With rev-vdW-DF2, we obtain for adsorbed CH2NH on Ni/Si-terminated NiSi(111) an adsorption-induced change in zero-point energy of 0.1 eV, a net adsorbate charge (Bader partitioning of the electron density) of -1.39 e, a Δφ on adsorption at 1.16 nm² per adsorbate of -0.60 eV and a highest harmonic vibrational frequency of the adsorbate of 3304 cm^-1.

Calculations on the S_Ge defect in zinc blende GeSi (ordered cell, 1 × 10²⁰ defects per cm³, each with charge +1 and 1 unpaired spin, no phonon scattering by free carriers) with r²SCAN + T-matrix and Boltzmann transport (remark: this method missed its lab check on dopants that give free carriers; leaves out scattering by the defect's spin or reorientation; rough, as its electronic state depends on the k-points; the real, disordered material conducts heat much less well; its structure depends on the supercell's size) yield a lattice thermal conductivity (T = 300 K, boundary mean free path Λb = 20 nm) of 7.86 W m⁻¹ K⁻¹, a lattice thermal conductivity (T = 300 K, boundary mean free path Λb = 100 nm) of 15.8 W m⁻¹ K⁻¹ and a lattice thermal conductivity (T = 300 K, boundary mean free path Λb = 1000 nm) of 27.6 W m⁻¹ K⁻¹.

Calculations on the midpoint of the γ-line for 1/6[11-2] slip on (111) in a disordered fcc Cu0.25Au0.75 solid solution (neglecting segregation) with PBEsol on r²SCAN geometries (remark: not checked against measurements) yield a generalized stacking fault energy of 113 mJ/m².

With optB88-vdW//rev-vdW-DF2, we obtain for H2* → 2 H* on B-precovered Ir(111) (23.3 B/nm²) (1.03 nm² surface supercell) (remark: not checked against measurements; the search may have missed a lower arrangement of the layer) a ΔEr (each adsorbed species calculated separately) of -1.53 eV.

With scalar-relativistic r²SCAN, we obtain for an isolated pair of neutral N and Ni atoms (lowest electronic state found, spin-unrestricted) a net number of unpaired electrons at 0.4 Å of 1, a net number of unpaired electrons at 0.45 Å of 3, a net number of unpaired electrons at 0.5 Å of 3, a net number of unpaired electrons at 0.6 Å of 3, a net number of unpaired electrons at 0.7 Å of 3 and a net number of unpaired electrons at 0.8 Å of 3.

With harmonic transition-state theory on optB88-vdW//rev-vdW-DF2, we obtain for the reaction C6H6* → CHCHCHCHCHCH* on Al-terminated γ-TiAl(110) (remark: the same calculation in rev-vdW-DF2 missed its lab check on barriers) a log10(k1/s⁻¹), forward step, T = 200 °C of -3.6, a log10(k1/s⁻¹), forward step, T = 300 °C of -1.2, a log10(k1/s⁻¹), forward step, T = 400 °C of 0.6, a log10(k_−1/s⁻¹), reverse step, T = 300 °C of 3.8 and a log10 of the probability of reaction per surface impingement from the gas at 300 °C of -11.7.

With r²SCAN-D4//PBE0-D3(BJ), we obtain for the gas-phase reaction Cr(acac)3 + H2O → Cr(OH)(acac)2 + Hacac (acac: acetylacetonato) (remark: not checked against measurements) an enthalpy of reaction at 298 K of 130.3 kJ/mol.

With RPBE//rev-vdW-DF2, we obtain for TiBr3* on Al-terminated Al3Ti(110) (remark: the same calculation in rev-vdW-DF2 missed its lab check on binding energies; the program warned about an electronic state) a Gibbs adsorption energy within the harmonic approximation at 200 °C and 10 Pa of -0.21 eV, a Gibbs adsorption energy within the harmonic approximation at 300 °C and 10 Pa of 0.06 eV and a Gibbs adsorption energy within the harmonic approximation at 400 °C and 10 Pa of 0.34 eV.